Relaxed structures from a DFT study of these cases:
- B on Si's site with added H near the interface of HfO2/SiO2 on Si0.75Ge0.25(001) strained to Si
- B on Si's site near the interface of HfO2/SiO2 on Si0.75Ge0.25(001) strained to Si

They can include metastable forms and reference structures, such as a clean host or a free molecule. Learned potentials proposed many of the starting structures, and made any amorphous part.

A periodic cell (BGe22H5Hf33O130Si99, charge +2), relaxed in r2SCAN:
290
Lattice="10.8885 0 0 0 10.8885 0 1.0626 -0.3853 38.1647" pbc="T T T"
O 2.839 2.706 0.147
Si 4.041 3.808 0.221
O 8.311 8.078 0.204
Si 9.471 9.217 0.199
Si 1.576 1.7 0.311
Si 1.991 6.993 0.267
Si 4.074 9.334 0.296
Si 7.199 6.92 0.396
Si 7.491 1.742 0.463
Si 9.138 3.511 0.484
Si 0.241 8.073 1.517
Ge 2.81 -0.007 1.571
Si 5.672 2.707 1.626
Si 8.493 -0.007 1.653
Si 3.046 5.443 1.658
Ge 5.58 8.111 1.672
Ge 10.934 2.685 1.797
Ge 8.29 5.313 1.76
Si 4.285 1.307 2.944
Ge 1.546 4.137 3.007
Si 9.801 6.717 2.96
Si 1.505 9.451 2.993
Ge 7.012 9.545 2.987
Si 4.314 6.731 3.135
Si 9.744 1.221 3.2
Si 6.903 4.014 3.158
Si 5.593 -0.035 4.416
Ge 2.919 2.655 4.403
Si 2.89 8.125 4.413
Ge 8.392 8.076 4.391
Si 8.327 2.638 4.474
Si 0.172 5.421 4.473
Si 5.63 5.385 4.549
Si 0.237 10.764 4.506
Si 1.572 1.282 5.84
Si 6.958 1.281 5.789
Si 4.244 4.016 5.825
Si 9.717 4.011 5.824
Si 1.543 6.764 5.784
Si 9.728 9.431 5.809
Si 4.267 9.467 5.807
Si 7.027 6.735 5.856
Si 2.944 -0.047 7.228
Ge 5.589 2.617 7.214
Si 11.085 2.646 7.213
Ge 2.878 5.386 7.218
Si 8.394 5.382 7.237
Si 5.635 8.093 7.208
Ge 11.042 8.051 7.236
Ge 8.329 10.791 7.192
Si 9.72 1.271 8.556
Si 1.523 4.013 8.614
Ge 6.975 4.025 8.592
Si 4.291 6.723 8.589
Si 6.987 9.415 8.603
Ge 1.553 9.462 8.593
Si 4.274 1.267 8.661
Si 9.706 6.702 8.679
Ge 8.336 2.582 10.003
Si 2.934 2.711 9.984
Si 5.602 5.373 10.015
Ge 2.928 8.059 10.038
Si 8.32 8.078 10.03
Si 5.655 10.755 10
Si 11.005 10.782 9.968
Si 11.098 5.357 10.052
Si 1.529 1.288 11.166
Si 9.659 4.014 11.329
Si 7.003 1.166 11.415
Si 6.908 6.749 11.377
Si 4.354 9.394 11.387
Si 9.675 9.431 11.42
Si 4.287 4.045 11.454
Si 1.58 6.694 11.467
Ge 2.914 -0.023 12.561
Ge 11.028 2.552 12.587
Si 5.652 2.552 12.732
Ge 8.286 5.39 12.756
Si 11.056 8.072 12.783
Si 3.045 5.49 12.917
Si 8.307 10.715 12.893
Ge 5.584 8.005 12.953
Ge 1.524 3.99 13.887
Si 1.618 9.489 13.959
Si 4.262 1.214 14.087
Si 9.768 1.194 14.098
Si 7.072 3.821 14.101
Si 9.66 6.746 14.161
Ge 6.97 9.384 14.445
Si 4.27 6.773 14.63
Si 2.612 2.426 15.234
O 5.884 4.464 15.224
Si 0.537 0.113 15.349
Si 10.91 5.129 15.272
Si 8.766 2.823 15.401
H 5.209 3.823 15.504
Si 3.196 8.716 15.494
Si 5.013 10.357 15.491
Si 8.102 7.634 15.743
O 1.566 1.31 15.79
O 9.837 3.998 15.826
O 6.958 6.499 15.969
B 5.711 5.844 16.061
H 0.822 5.779 16.326
O 3.155 3.279 16.498
O 8.159 2.15 16.742
O 11.103 10.228 16.741
H 5.289 -0.034 16.868
O 2.403 8.672 16.948
O 8.809 8 17.167
Si 1.211 9.438 17.78
O 6.59 3.829 17.904
Si 5.443 5.012 18.027
Si 2.704 3.524 18.066
Si 7.861 2.86 18.191
O 1.153 4.068 18.163
O 10.098 5.952 18.151
Si 9.751 7.511 18.422
O 3.925 4.513 18.496
O 11.137 8.35 18.481
O 9.303 3.512 18.615
O 2.813 2.093 18.795
Si 10.582 4.532 18.804
O 1.922 10.455 18.805
O 7.312 1.757 19.213
O 5.997 5.818 19.336
Si 2.113 0.933 19.687
O 8.938 7.735 19.818
O 0.626 1.487 20.047
O 6.69 10.197 20.105
O 9.16 0.44 20.422
Si 7.541 0.68 20.399
O 10.797 4.773 20.368
Si 6.4 5.343 20.85
O 2.972 0.649 21.01
O 7.847 4.672 21.106
Si 10.395 1.169 21.154
Si 9.177 8.071 21.398
Hf 6.006 8.923 21.445
O 5.286 4.307 21.462
O 6.396 6.78 21.624
O 10.357 9.045 21.672
O 7.162 1.246 21.849
O 3.231 5.845 21.766
O 9.996 2.519 22.03
Hf 9.705 4.559 21.952
O 4.162 8.313 22.01
O 1.554 7.803 22.239
O 7.85 8.678 22.218
O 2.904 3.212 22.263
Si 3.91 4.464 22.279
O 9.329 6.671 22.257
O 11.002 0.368 22.428
Si 3.01 7.272 22.481
O 5.372 10.376 22.719
Hf 3.184 1.114 22.928
Hf 0.687 9.321 23.227
O 11.289 4.886 23.258
O 2.574 10.042 23.412
Hf 7.555 6.709 23.475
Hf 6.591 0.903 23.718
O 4.928 2.039 23.744
O 1.592 1.895 23.815
O 3.848 4.692 23.939
O 6.462 5.071 23.939
Hf 10.431 1.618 24.067
O 8.851 4.918 24.064
O 8.41 2.052 24.171
O 3.326 7.286 24.16
O 5.863 7.676 24.185
Hf 1.859 3.905 24.274
Hf 4.423 9.261 24.257
O 10.641 -0.208 24.845
Hf 10.418 6.1 24.844
O 11.452 7.899 24.757
O 8.714 7.507 24.926
O 6.218 10.19 25.037
Hf 7.5 3.672 25.148
Hf 5.028 5.98 25.112
O 3.719 0.398 25.191
O 11.008 3.138 25.369
O 1.372 5.546 25.572
O 6.583 1.717 25.714
Hf 4.545 2.252 25.882
O 2.718 3.078 26
O 5.58 4.069 26.052
Hf 2.138 7.377 26.12
O 3.704 8.827 26.156
O 6.698 6.306 26.455
O 3.741 6.079 26.63
O 9.79 6.04 26.729
O 8.608 9.814 26.657
Hf 6.819 -0.214 26.905
Hf 8.291 7.624 26.919
Hf 10.522 10.483 26.898
O 1.461 0.833 26.977
O 7.988 3.794 27.047
O 1.263 9.167 26.994
Hf 3.016 10.52 27.039
O 9.929 1.512 27.158
Hf 0.93 2.771 27.256
O 4.687 0.916 27.5
O 6.506 8.839 27.701
Hf 6.497 4.947 28.02
O 1.914 6.937 28.19
O 9.955 7.968 28.171
O 7.27 1.156 28.341
O 10.387 3.951 28.337
O 2.24 3.817 28.439
Hf 8.872 2.533 28.511
O 4.9 3.672 28.564
Hf 3.349 5.516 28.604
O 8.014 6.192 28.684
Hf 9.947 5.89 28.874
O 5.201 6.41 28.974
O 2.758 9.745 28.996
O 10.615 10.372 28.992
Hf 0.814 8.547 29.101
Hf 5.594 1.904 29.335
O 0.915 1.899 29.494
O 7.284 3.491 29.546
Hf 5.761 8.343 29.523
O 5.396 10.486 29.79
O 3.727 1.523 30.045
Hf 2.356 2.992 30.317
O 11.055 6.966 30.259
O 9.263 1.9 30.413
O 2.893 5.142 30.504
O 7.367 8.199 30.518
Hf 3.596 10.373 30.647
Hf 10.889 0.516 30.707
O 9.523 4.671 30.895
O 4.397 8.479 31.036
O 0.907 9.384 31.018
O 5.851 2.506 31.388
Hf 7.92 3.253 31.523
O 1.939 0.868 31.745
O 1.058 3.709 31.787
Si 10.574 4.513 32.099
Si 7.697 8.42 32.081
O 3.505 3.406 32.199
O 7.07 4.933 32.232
Hf 11.147 7.883 32.257
O 9.878 0.101 32.41
O 2.379 7.233 32.407
O 9.158 7.868 32.368
O 7.444 9.973 32.44
Si 4.823 2.615 32.65
Hf 2.505 5.202 32.567
O 7.812 1.729 32.797
O 11.223 5.829 32.764
O 6.494 7.605 32.915
O 3.211 9.851 32.85
Si 8.405 0.257 33.044
Si 2.738 0.486 33.125
O 4.244 1.146 33.059
O 4.714 5.956 33.079
Hf 4.044 7.966 33.088
O 9.777 3.585 33.217
Si 6.361 5.951 33.227
O 5.419 3.326 34.004
O 11.193 8.699 34.092
O 1.913 0.779 34.455
O 2.424 5.17 34.548
O 8.266 0.049 34.677
O 7.163 5.838 34.658
Si 9.977 3.422 34.862
O 3.413 7.591 34.975
O 11.5 2.881 35.247
O 8.801 2.485 35.439
O 9.623 4.89 35.438
O 9.25 7.445 35.431
O 3.48 2.522 35.527
Si 5.105 2.776 35.509
Si 10.757 8.1 35.504
Si 1.944 1.95 35.571
Si 8.473 6.035 35.596
Si 2.436 6.419 35.56
Si 7.806 1.219 35.677
O 6.194 1.555 35.662
O 11.825 6.952 35.907
O 5.432 3.743 36.806
O 10.796 9.162 36.791
O 1.839 1.244 37.047
O 2.845 5.815 37.042
O 7.856 5.942 37.115
O 8.106 0.724 37.196
H 5.801 9.528 37.267
H 10.732 3.598 37.36
O 4.027 7.846 38.013

A periodic cell (BGe22H5Hf33O130Si99, charge +2), relaxed in r2SCAN:
290
Lattice="10.8885 0 0 0 10.8885 0 1.0626 -0.3853 38.1647" pbc="T T T"
O 2.807 2.749 0.11
Si 4.017 3.841 0.222
O 8.272 8.122 0.161
Si 9.444 9.25 0.202
Si 1.557 1.731 0.314
Si 1.961 7.029 0.283
Si 4.032 9.371 0.278
Si 7.172 6.957 0.394
Si 7.468 1.778 0.475
Si 9.105 3.55 0.481
Ge 2.783 0.034 1.548
Si 0.205 8.107 1.504
Si 8.471 0.028 1.64
Si 5.64 2.743 1.611
Si 3.026 5.48 1.644
Ge 5.545 8.152 1.634
Ge 8.26 5.359 1.741
Ge 10.91 2.725 1.768
Si 4.25 1.349 2.935
Ge 1.51 4.182 2.991
Si 9.763 6.761 2.958
Si 1.473 9.495 2.969
Ge 6.973 9.587 2.966
Si 6.868 4.062 3.136
Si 4.285 6.781 3.111
Si 9.717 1.268 3.178
Si 5.561 0.009 4.383
Ge 2.881 2.704 4.365
Si 8.294 2.685 4.436
Si 0.145 5.469 4.442
Ge 8.349 8.125 4.357
Si 2.857 8.171 4.378
Si 5.595 5.439 4.516
Si 0.207 10.811 4.473
Si 1.531 1.336 5.806
Si 6.922 1.337 5.757
Si 4.202 4.073 5.787
Si 9.677 4.062 5.787
Si 1.507 6.819 5.755
Si 6.979 6.795 5.826
Si 4.229 9.518 5.774
Si 9.686 9.489 5.774
Ge 8.3 -0.032 7.147
Si 2.906 0.008 7.18
Ge 5.551 2.681 7.157
Si 11.038 2.695 7.17
Ge 2.84 5.442 7.171
Si 8.342 5.433 7.181
Ge 11.002 8.107 7.183
Si 5.593 8.157 7.175
Si 9.678 1.331 8.535
Si 4.246 6.78 8.548
Ge 1.5 9.53 8.545
Si 4.229 1.337 8.598
Si 1.474 4.068 8.559
Ge 6.937 4.075 8.551
Si 9.643 6.766 8.607
Si 6.948 9.499 8.561
Si 5.628 -0.023 9.941
Si 10.968 -0.048 9.937
Si 2.879 2.755 9.918
Ge 8.291 2.646 9.972
Si 5.56 5.43 9.957
Si 11.015 5.408 9.958
Ge 2.882 8.126 9.979
Si 8.282 8.149 9.962
Si 1.479 1.355 11.143
Si 9.611 4.086 11.297
Si 1.448 6.783 11.339
Si 6.883 6.81 11.298
Si 4.295 9.518 11.287
Si 6.938 1.276 11.416
Si 4.233 4.086 11.368
Si 9.613 9.5 11.38
Ge 2.889 0.057 12.531
Ge 10.974 2.618 12.554
Si 5.585 2.673 12.748
Si 2.875 5.501 12.714
Ge 8.239 5.468 12.703
Si 10.985 8.133 12.744
Ge 5.567 8.12 12.82
Si 8.252 -0.103 12.857
Ge 1.486 4.026 13.882
Si 1.587 9.534 13.889
Si 9.743 1.227 14.072
Si 4.233 1.281 14.081
Si 6.996 3.978 14.108
Si 9.614 6.791 14.146
Si 4.001 6.966 14.162
Ge 6.943 9.416 14.419
Si 2.604 2.48 15.221
Si 10.87 5.179 15.239
Si 0.532 0.15 15.328
Si 8.724 2.905 15.297
O 6.088 4.636 15.363
Si 3.189 8.778 15.433
Si 5.001 10.397 15.444
O 1.537 1.363 15.769
O 9.785 4.054 15.82
Si 8.133 7.733 15.766
O 6.929 6.693 16.245
B 6.167 5.581 16.331
H 0.761 5.812 16.323
O 3.076 3.31 16.534
O 8.056 2.276 16.669
O 11.129 10.26 16.735
H 5.227 -0.035 16.846
O 2.411 8.673 16.892
O 8.897 8.097 17.172
Si 1.248 9.458 17.747
Si 2.645 3.529 18.075
Si 7.967 2.682 18.21
O 1.106 4.069 18.202
Si 5.408 4.945 18.154
O 10.078 5.982 18.194
O 6.322 3.401 18.274
Si 9.793 7.567 18.435
O 3.874 4.544 18.531
O 11.198 8.374 18.496
O 9.253 3.54 18.625
H 5.809 2.719 18.743
Si 10.557 4.568 18.836
O 1.998 10.471 18.76
O 2.847 2.133 18.857
O 7.498 1.492 19.149
O 6.11 5.662 19.407
Si 2.161 0.913 19.695
O 8.988 7.77 19.841
O 0.659 1.432 20.056
O 6.767 10.058 20.147
O 10.768 4.743 20.4
O 9.255 0.307 20.531
Si 7.642 0.508 20.453
O 3.022 0.616 21.013
Si 6.455 5.229 20.961
Si 10.486 1.095 21.213
O 7.877 4.522 21.192
Si 9.209 8.021 21.438
O 5.294 4.205 21.491
Hf 6.029 8.822 21.506
O 6.442 6.686 21.67
O 7.186 1.182 21.826
O 3.262 5.776 21.794
O 10.376 8.992 21.773
Hf 9.749 4.489 22.032
O 4.175 8.232 21.952
O 10.067 2.447 22.069
O 2.907 3.149 22.291
Si 3.919 4.391 22.318
O 9.34 6.596 22.251
O 1.577 7.73 22.281
O 7.883 8.602 22.275
O 11.138 0.317 22.469
Si 3.042 7.213 22.499
O 5.41 10.306 22.742
Hf 3.204 1.053 22.954
O 11.335 4.837 23.303
Hf 0.738 9.255 23.287
O 2.636 9.97 23.431
Hf 7.615 6.675 23.535
Hf 6.626 0.853 23.726
O 4.955 1.974 23.742
O 1.644 1.84 23.89
O 6.504 5.027 23.945
O 3.88 4.626 23.971
Hf 10.483 1.559 24.123
O 8.897 4.88 24.107
O 8.45 1.999 24.17
O 3.383 7.242 24.173
O 5.902 7.647 24.183
Hf 1.894 3.85 24.335
Hf 4.461 9.227 24.312
O 11.507 7.838 24.81
Hf 10.468 6.046 24.91
O 10.672 10.614 24.874
O 8.782 7.474 24.964
Hf 5.067 5.935 25.124
O 6.259 10.157 25.058
O 3.755 0.347 25.212
Hf 7.53 3.621 25.167
O 11.037 3.092 25.407
O 1.421 5.492 25.626
O 6.618 1.679 25.713
Hf 4.578 2.207 25.899
O 2.758 3.03 26.05
O 5.616 4.024 26.054
Hf 2.19 7.33 26.171
O 3.747 8.786 26.198
O 6.741 6.27 26.448
O 3.795 6.036 26.65
O 8.636 9.778 26.685
O 9.829 5.997 26.776
Hf 6.849 -0.25 26.937
Hf 10.551 10.435 26.943
O 1.486 0.789 26.99
Hf 8.329 7.594 26.96
O 1.304 9.127 27.024
O 8.023 3.761 27.057
Hf 3.041 10.483 27.079
O 9.952 1.467 27.176
Hf 0.961 2.725 27.316
O 4.722 0.884 27.512
O 6.533 8.802 27.715
Hf 6.534 4.918 28.034
O 1.978 6.911 28.224
O 9.992 7.941 28.194
O 7.296 1.13 28.355
O 10.414 3.915 28.361
Hf 8.901 2.497 28.535
O 2.268 3.786 28.471
O 4.933 3.651 28.565
Hf 3.4 5.469 28.641
O 8.04 6.174 28.695
Hf 9.973 5.85 28.922
O 5.247 6.377 28.99
O 2.783 9.731 29.03
O 10.642 10.338 29.017
Hf 0.851 8.511 29.138
Hf 5.622 1.885 29.357
O 0.938 1.865 29.491
Hf 5.783 8.315 29.546
O 7.315 3.47 29.552
O 5.434 10.471 29.802
O 3.752 1.507 30.047
O 11.096 6.928 30.274
O 9.294 1.883 30.429
Hf 2.369 2.96 30.353
O 2.934 5.104 30.527
O 7.394 8.178 30.526
Hf 10.912 0.487 30.738
Hf 3.639 10.362 30.676
O 9.541 4.671 30.889
O 4.418 8.462 31.043
O 0.91 9.359 31.043
O 5.859 2.509 31.39
Hf 7.937 3.24 31.548
O 1.957 0.856 31.745
O 1.059 3.692 31.794
Si 10.581 4.503 32.106
Si 7.714 8.391 32.095
O 3.501 3.37 32.225
O 7.075 4.922 32.223
Hf 11.163 7.864 32.297
O 9.886 0.087 32.425
O 2.394 7.21 32.412
O 9.173 7.83 32.368
O 7.464 9.943 32.45
Hf 2.518 5.181 32.6
Si 4.835 2.596 32.662
O 7.808 1.699 32.78
O 11.235 5.809 32.782
O 3.216 9.831 32.849
O 6.499 7.583 32.913
O 4.267 1.109 33.032
Si 8.409 0.236 33.062
Si 2.752 0.47 33.134
O 4.718 5.935 33.085
Hf 4.054 7.945 33.114
O 9.755 3.578 33.201
Si 6.367 5.929 33.233
O 5.431 3.314 34.004
O 11.192 8.709 34.097
O 1.918 0.771 34.449
O 2.431 5.168 34.566
O 8.257 0.045 34.687
O 7.168 5.82 34.654
Si 9.966 3.417 34.86
O 3.412 7.582 34.976
O 11.492 2.873 35.211
O 8.779 2.487 35.412
O 9.624 4.892 35.416
O 9.246 7.447 35.408
O 3.474 2.522 35.492
Si 5.1 2.778 35.52
Si 10.746 8.113 35.517
Si 1.939 1.949 35.569
Si 8.474 6.036 35.602
Si 2.429 6.419 35.584
Si 7.792 1.219 35.69
O 6.18 1.548 35.658
O 11.814 6.956 35.888
O 5.422 3.759 36.794
O 10.789 9.18 36.782
O 1.827 1.253 37.036
O 2.827 5.828 37.059
O 7.853 5.95 37.108
O 8.1 0.743 37.201
H 5.748 9.562 37.241
H 10.681 3.618 37.34
O 3.975 7.89 37.989

A periodic cell (BGe22H5Hf33O130Si99, charge +2), relaxed in r2SCAN:
290
Lattice="10.8885 0 0 0 10.8885 0 1.0626 -0.3853 38.1647" pbc="T T T"
O 2.808 2.736 0.1
Si 4.014 3.832 0.226
O 8.273 8.108 0.158
Si 9.442 9.239 0.212
Si 1.555 1.721 0.314
Si 1.959 7.018 0.286
Si 4.031 9.357 0.282
Si 7.171 6.946 0.401
Si 7.467 1.769 0.476
Si 9.105 3.539 0.483
Ge 2.781 0.022 1.545
Si 0.204 8.095 1.508
Si 8.467 0.016 1.642
Si 5.638 2.731 1.611
Si 3.023 5.468 1.645
Ge 5.544 8.139 1.637
Ge 8.259 5.347 1.743
Ge 10.91 2.712 1.767
Si 4.25 1.334 2.936
Ge 1.51 4.168 2.995
Si 9.763 6.747 2.963
Si 1.475 9.482 2.971
Ge 6.972 9.573 2.971
Si 6.869 4.048 3.137
Si 4.285 6.767 3.113
Si 9.718 1.255 3.178
Si 5.561 -0.005 4.384
Ge 2.881 2.689 4.365
Si 8.295 2.67 4.437
Si 0.146 5.455 4.444
Ge 8.349 8.111 4.358
Si 2.858 8.157 4.379
Si 5.596 5.424 4.516
Si 0.207 10.796 4.474
Si 1.533 1.32 5.808
Si 6.925 1.321 5.758
Si 9.679 4.046 5.79
Si 4.205 4.057 5.788
Si 1.509 6.804 5.758
Si 6.981 6.779 5.828
Si 4.231 9.502 5.776
Si 9.688 9.473 5.775
Ge 8.302 -0.049 7.147
Si 2.908 -0.009 7.182
Ge 5.553 2.665 7.157
Si 11.041 2.677 7.172
Ge 2.844 5.426 7.17
Si 8.345 5.417 7.183
Si 5.595 8.14 7.177
Ge 11.004 8.091 7.184
Si 9.682 1.311 8.537
Ge 1.503 9.512 8.548
Si 4.234 1.319 8.6
Si 1.482 4.049 8.558
Ge 6.941 4.057 8.554
Si 9.648 6.748 8.609
Si 4.248 6.762 8.551
Si 6.952 9.479 8.563
Si 10.972 -0.066 9.94
Si 5.634 -0.04 9.94
Si 2.884 2.736 9.92
Ge 8.296 2.626 9.972
Si 5.562 5.411 9.958
Si 11.022 5.389 9.955
Ge 2.885 8.108 9.982
Si 8.287 8.129 9.965
Si 1.484 1.338 11.148
Si 9.626 4.062 11.291
Si 1.448 6.765 11.344
Si 6.891 6.783 11.3
Si 4.297 9.504 11.287
Si 6.944 1.256 11.418
Si 4.241 4.064 11.371
Si 9.618 9.482 11.384
Ge 2.894 0.04 12.536
Ge 10.981 2.599 12.56
Ge 8.249 5.43 12.694
Si 2.87 5.47 12.716
Si 5.595 2.651 12.752
Ge 5.578 8.108 12.814
Si 10.984 8.112 12.752
Si 8.261 -0.117 12.86
Ge 1.486 4.004 13.902
Si 1.591 9.514 13.894
Si 9.743 1.221 14.08
Si 4.236 1.264 14.087
Si 7.003 3.959 14.114
Si 9.608 6.76 14.144
Si 3.971 6.985 14.126
Ge 6.945 9.405 14.421
Si 2.612 2.459 15.239
Si 0.533 0.134 15.339
Si 8.716 2.872 15.348
O 6.043 4.728 15.258
Si 10.862 5.157 15.251
Si 3.195 8.77 15.45
Si 5.008 10.385 15.456
O 1.546 1.34 15.784
O 9.78 4.038 15.834
Si 8.127 7.713 15.758
B 6.121 5.601 16.29
H 0.753 5.799 16.33
O 6.905 6.709 16.302
O 3.097 3.287 16.55
O 8.122 2.191 16.708
O 11.133 10.232 16.743
H 5.236 -0.049 16.857
O 2.413 8.651 16.905
O 8.902 8.06 17.167
Si 1.245 9.429 17.759
Si 2.68 3.488 18.1
Si 5.457 4.781 18.053
Si 7.933 2.723 18.227
O 6.586 3.645 18.207
O 1.159 4.079 18.233
O 10.067 5.939 18.206
Si 9.8 7.526 18.424
O 11.196 8.337 18.503
O 9.331 3.456 18.647
O 3.949 4.456 18.566
Si 10.576 4.518 18.84
O 1.98 10.426 18.794
O 2.811 2.082 18.863
H 6.677 6.445 19.123
O 7.474 1.524 19.174
O 6.05 5.757 19.402
Si 2.128 0.88 19.711
O 8.945 7.736 19.818
O 0.623 1.393 20.066
O 6.709 10.078 20.189
O 10.784 4.75 20.408
Si 7.586 0.551 20.453
O 9.195 0.299 20.573
O 2.975 0.603 21.046
Si 6.454 5.213 21.061
Si 10.438 1.087 21.217
O 7.871 4.514 21.17
Si 9.198 8.027 21.413
O 5.247 4.228 21.458
O 6.456 6.711 21.639
Hf 5.999 8.887 21.582
O 10.384 8.981 21.726
O 3.229 5.796 21.778
O 4.148 8.238 21.845
O 7.143 1.189 21.857
Hf 9.768 4.5 22.024
O 10.053 2.456 22.073
O 9.324 6.603 22.236
O 2.888 3.156 22.297
Si 3.874 4.414 22.305
O 1.562 7.747 22.287
O 7.89 8.614 22.276
O 11.08 0.313 22.487
Si 3.035 7.247 22.47
O 5.314 10.373 22.783
Hf 3.211 1.055 22.963
O 11.327 4.843 23.309
Hf 0.713 9.267 23.28
Hf 7.633 6.733 23.548
O 2.614 9.977 23.463
Hf 6.601 0.889 23.753
O 4.938 2.02 23.785
O 1.632 1.834 23.89
O 6.495 5.074 23.883
O 3.859 4.663 23.953
Hf 10.467 1.568 24.125
O 8.887 4.919 24.118
O 3.394 7.287 24.149
O 5.893 7.708 24.125
O 8.433 2.033 24.177
Hf 1.887 3.845 24.338
Hf 4.432 9.277 24.371
O 11.506 7.851 24.813
Hf 10.47 6.058 24.922
O 10.653 10.626 24.886
O 8.801 7.515 24.97
Hf 7.521 3.659 25.147
Hf 5.058 5.97 25.084
O 6.266 10.174 25.067
O 3.76 0.357 25.244
O 11.032 3.106 25.408
O 1.425 5.504 25.626
O 6.612 1.701 25.742
Hf 4.582 2.236 25.945
O 2.752 3.044 26.05
O 5.612 4.064 26.004
Hf 2.183 7.344 26.172
O 3.743 8.796 26.238
O 6.747 6.292 26.4
O 3.801 6.055 26.627
O 8.628 9.796 26.705
O 9.831 6.017 26.782
Hf 6.836 -0.235 26.954
O 1.481 0.804 26.998
O 8.015 3.78 27.04
Hf 8.327 7.619 26.967
O 1.295 9.139 27.035
Hf 10.543 10.454 26.951
Hf 3.028 10.497 27.112
O 9.947 1.486 27.182
Hf 0.949 2.739 27.32
O 4.729 0.871 27.531
O 6.528 8.804 27.717
Hf 6.525 4.933 27.997
O 1.978 6.923 28.222
O 9.979 7.953 28.21
O 7.301 1.139 28.368
O 10.406 3.936 28.362
Hf 8.891 2.519 28.536
O 4.94 3.618 28.477
O 2.265 3.793 28.469
Hf 3.385 5.479 28.625
O 8.02 6.192 28.674
Hf 9.956 5.865 28.932
O 5.239 6.37 28.972
O 10.634 10.351 29.022
Hf 0.84 8.524 29.15
O 2.768 9.746 29.053
Hf 5.624 1.895 29.356
O 0.93 1.879 29.489
O 7.3 3.494 29.543
Hf 5.778 8.309 29.547
O 5.441 10.47 29.805
O 3.753 1.517 30.043
O 11.097 6.93 30.274
O 9.287 1.908 30.426
Hf 2.364 2.966 30.354
O 2.959 5.101 30.517
O 7.384 8.166 30.531
Hf 10.903 0.5 30.742
Hf 3.655 10.373 30.687
O 9.527 4.692 30.887
O 4.415 8.463 31.041
O 0.881 9.368 31.052
O 5.843 2.538 31.383
Hf 7.923 3.258 31.546
O 1.949 0.866 31.741
O 1.049 3.714 31.776
Si 10.568 4.517 32.104
Si 7.703 8.398 32.099
O 3.481 3.371 32.235
O 7.07 4.939 32.225
Hf 11.153 7.874 32.311
O 9.872 0.108 32.423
O 2.387 7.218 32.407
O 9.164 7.838 32.372
O 7.455 9.954 32.434
Hf 2.509 5.191 32.596
Si 4.824 2.606 32.662
O 7.786 1.709 32.766
O 11.224 5.818 32.786
O 3.209 9.838 32.843
O 6.489 7.596 32.924
O 4.265 1.109 33.012
Si 8.392 0.249 33.055
Si 2.745 0.478 33.13
O 4.711 5.943 33.083
Hf 4.045 7.949 33.12
O 9.747 3.583 33.192
Si 6.36 5.94 33.24
O 5.423 3.317 34.004
O 11.182 8.717 34.106
O 1.914 0.775 34.445
O 2.426 5.173 34.558
O 8.239 0.051 34.677
O 7.159 5.826 34.659
Si 9.959 3.419 34.856
O 3.401 7.584 34.974
O 11.486 2.874 35.202
O 8.771 2.487 35.4
O 9.617 4.894 35.408
O 9.238 7.448 35.409
O 3.467 2.526 35.484
Si 5.093 2.782 35.523
Si 10.738 8.114 35.525
Si 1.932 1.951 35.569
Si 8.467 6.037 35.607
Si 2.42 6.418 35.585
Si 7.784 1.221 35.69
O 6.172 1.551 35.656
O 11.804 6.951 35.881
O 5.416 3.76 36.796
O 10.786 9.175 36.791
O 1.823 1.252 37.032
O 2.819 5.823 37.056
O 7.85 5.943 37.112
O 8.099 0.743 37.196
H 5.75 9.546 37.244
H 10.674 3.602 37.339
O 3.975 7.875 37.987
